At the DFT (PBE) level, Be5B7 in P-43m shows a net spin moment of 0.00 μB per atom.
At the DFT (PBEsol) level, SrMnSiTe4 in I-4 shows a net spin moment of 0.00 μB per atom.
According to optB86b-vdW, matlockite-type bismuthyl chloride has a net spin moment of 0.00 μB per atom.
At the DFT (r2SCAN) level, MnFe4Se4 in P-43m shows a net spin moment of 1.00 μB per atom.